DFT results

- W3GeSi5 in Fmm2, -1% uniaxial strain along [001]: WC V/N 14 A^3/atom
- SnGeSSe in Pmc21: rev-vdW-DF2 E_form -0.4 eV/atom
- HfW2S3Se3, isolated sheet, in-plane εxx = εyy = +0.5%: LDA (remark: doubtful) electron affinity 5.6 eV
- ScTlS2 in P6_3/mmc, no. 194: LAK hole effective mass (harmonic mean over directions) 0.417 m₀
- ZnSe in P4_2/mnm, no. 136: GGA-PBEsol G_VRH 18.69 GPa, modulus of elasticity (Hill average) 50.73 GPa, second-order elastic constant C11 71.16 GPa, second-order elastic constant C12 51.49 GPa, second-order elastic constant C13 45.58 GPa [observed: ZnSe (F-43m): shear modulus = 29.1 GPa, Young's modulus = 67.2 GPa (polycrystal, 298 K, chemical vapour deposited)]
- GeSi5N8 in Pm, no. 6, (001) in-plane biaxial strain of +1.5%: GGA-PBE a 7.838 Å, lattice parameter b 3.001 Å, c-axis length 7.712 Å, theoretical density 3.451 g/cm^3, average nearest-neighbor distance ⟨dNN⟩ 1.757 Å, minimum first-shell coordination distance d_min of N 1.727 Å
- Mg3PdCo8 in P-4m2: revPBE (remark: doubtful: it includes the strain energy of another functional's geometry) E_form 0.1 eV/atom
- Hf2N2O in Cc: GGA-PBE V/N 13 A^3/atom
- rock-salt VN in Fm-3m, no. 225: rSCAN density of states within about 0.2 eV of the Fermi energy 0.830 states/eV per atom, Fermi-surface average of vF 4.319 10⁵ m/s
- Fe13Mn3 in P4/mmm, no. 123: GGA-PBEsol V/N 11 A^3/atom
- Ta3NbC4 in Pmmm, no. 47, +1.5% strain along the [001] axis, no transverse cell relaxation: GGA-PBE average nearest-neighbor distance ⟨dNN⟩ 2.232 Å, minimum first-shell coordination distance d_min of Ta 2.232 Å, d_max from Ta to its first coordination shell 2.267 Å
- HfMo3N4 in Cmmm, no. 65: GGA-PBE density of states within about 0.2 eV of the Fermi energy 0.684 states/eV per atom
- Ni2Cu3 in R-3m, no. 166, +1% [0001] uniaxial strain: GGA-PBEsol V/N 11 A^3/atom
- BaMnSb2 in I4/mmm, no. 139, (100) plane strained biaxially by +2.4%, remaining dimensions unchanged: GGA-PBEsol average nearest-neighbor distance ⟨dNN⟩ 3.024 Å, minimum first-shell coordination distance d_min of Mn 2.702 Å, d_max from Mn to its first coordination shell 2.717 Å
- wurtzite GaN, (0001) plane strained biaxially by +3%, remaining dimensions unchanged: GFN1-xTB (tight binding) energy difference ΔE with respect to the unstrained lattice 16.09 meV/atom, average in-plane stress (tensile positive) 6.144 GPa
- PbHg4S5 in Imm2, no. 44, (100) in-plane biaxial strain of +1%: GGA-PBE conduction-band effective mass 0.55 m₀
- Dy2Eu3Rh3 in P6_3/mcm, no. 193: PBE+U a 8.440 Å, c-axis length 6.640 Å
- TiNiSn in Amm2: LDA theoretical density 7.910 g/cm^3, average nearest-neighbor distance ⟨dNN⟩ 2.485 Å, a 8.179 Å, lattice parameter b 5.489 Å, c-axis length 8.428 Å, avg. NN distance at the Sn site (12 neighbors) 2.868 Å [observed: TiNiSn (AgAsMg type, F-43m): density = 7.14 g/cm³ (powder, X-ray density)]
- SiSn in Fm-3m: GGA-PBE E_form 0.3 eV/atom
- NbWTe4 in P-6m2, no. 187, +1% [1-100] uniaxial strain: rev-vdW-DF2 density of states within about 0.2 eV of the Fermi energy 0.578 states/eV per atom, energy difference ΔE with respect to the unstrained lattice 0.715 meV/atom, uniaxial tensile stress (negative in compression) 1.005 GPa
- Cu4AlVO6 in F222, no. 22: LDA theoretical bandgap energy 0.0 eV
- ZnCNi3 in Pm-3m: LDA density of states within about 0.2 eV of the Fermi energy 0.800 states/eV per atom
- PtPdNi2Si2 in P3m1, no. 156: PET-OMat-S (machine-learned potential) E_form -0.5 eV/atom
- W2AlN in P6_3/mmc, no. 194: GGA-PBEsol B0 271 GPa
- PbLaAlO4 in I4mm, no. 107: r²SCAN minimum optical phonon frequency ω_min at the Γ point (imaginary modes negative) 56.14 cm-1
- MgSiSb2 in Pna2_1, no. 33: PET-OMAD-S (machine-learned potential) E_form 0.0 eV/atom
- Cu2ZnSnO4 in P4mm, at 4 GPa: PBE+D3(BJ) V/N 12 A^3/atom
- TiCSi2O8 in C2, no. 5: r²SCAN hole effective mass (harmonic mean over directions) 2.872 m₀
- ZrCo6Ge3Si3 in P-6m2, no. 187, (0001) plane strained biaxially by +2%, remaining dimensions unchanged: GGA-PBEsol (remark: doubtful) energy difference ΔE with respect to the unstrained lattice 12.99 meV/atom
- InS, isolated sheet: GGA-PBE mean in-plane stiffness (2D Young's modulus) 52.97 N/m
- Sc2YAl2N5 in C2/m, no. 12: GGA-PBE theoretical density 4.561 g/cm^3, average nearest-neighbor distance ⟨dNN⟩ 2.142 Å, a 10.37 Å, lattice parameter b 3.111 Å, c-axis length 7.726 Å, β (conventional cell) 117.8 degrees
- Cd2Hg2Cl3I5 in Pmm2, no. 25, (001) in-plane biaxial strain of +1%: PBE+D3(BJ) conduction-band effective mass 0.25 m₀